r²SCAN+rVV10 predicts that the band of the O-H stretch of weakly hydrogen-bonded OH bonded to Si (the 3rd highest in wavenumber of 3 such; one mode per cell) at the reacting site after the step Hf-O-H* + ZrCl4 → Hf-O-ZrCl3* + HCl (earlier: HfCl4 binds at O-H and loses Cl as HCl, then H2O replaces the grafted group's Cl with OH, releasing HCl (three times)) on α-cristobalite SiO$_2$(101) surface with 4.9 single silanol groups per nm² (1.6 nm² cell) (remark: not checked against measurements; the product may have lower forms) has an IR intensity per cell from the dynamic dipole normal to the surface of 170 km/mol.
GGA-PBEsol gives the band of the bend of OH bonded to Ga (one mode per cell) at the reacting site after the step O-SnMe3* + H2O → O-SnMe2(OH)* + CH4 (earlier: SnMe4 binds at O-H and loses Me as CH4) on a-InGaZnO$_4$ surface at a coverage of 6.9 OH/nm² (1.2 nm² cell) (remark: not checked against measurements; one small patch, and a learned potential made the glass; another conformer than in r2SCAN+rVV10; the product may have lower forms; rough, from few k-points) an absolute IR intensity A per cell (E ∥ surface, both directions summed) of 130 km/mol.
GGA-PBEsol gives the band of the symmetric Si-C stretch of CH3 bonded to Si (one mode per cell) at the reacting site before the step O-SiMe3* + Al2Me6 → O-Al2Me5* + SiMe4 (earlier: SiMe3(NMe2) binds at O-H and loses NMe2 as HNMe2) on hydroxylated α-Al2O3(0001), with 15.3 bridging OH per nm² (1.4 nm² cell) (remark: not checked against measurements) an IR intensity per cell from the dynamic dipole normal to the surface of 5.3 km/mol.
rev-vdW-DF2 predicts that the band of the symmetric As-H stretch of AsH2 bonded to Si (one mode per cell) at the reacting site after the step AsH3(g) → AsH2* + H* (at an adatom and the nearest rest atom (bare Si and bare Si)) on clean Si(111)-2 × 2 bearing adatoms (1.5 nm² cell) (remark: not checked against measurements; the product may have lower forms) has an IR intensity per cell from the dynamic dipole normal to the surface of 5.2 km/mol.
rev-vdW-DF2 predicts that the band of the bend of SiH bonded to three Mo (the higher in wavenumber of 2 such; one mode per cell) at the reacting site after the step SiH4 → SiH3* + H* on clean Mo(110) surface (1.1 nm² cell) (remark: not checked against measurements; the product may have lower forms) has an IR intensity per cell from the dynamic dipole normal to the surface of 0.0 km/mol.
rev-vdW-DF2 gives the band of the Si-N stretch of NH2 bonded to Si (one mode per cell) at the reacting site before the step N-MoCl4* + NH3 → N-MoCl3(NH2)* + HCl (earlier: MoCl5 binds at N-H and loses Cl as HCl; one surface proton had also moved) on β-phase Si$_3$N$_4$ (0001) surface with areal densities of 6.0 NH$_2$/nm² and 6.0 NH/nm² (1.5 nm² cell) (remark: not checked against measurements) an IR intensity per cell from the dynamic dipole normal to the surface of 11 km/mol.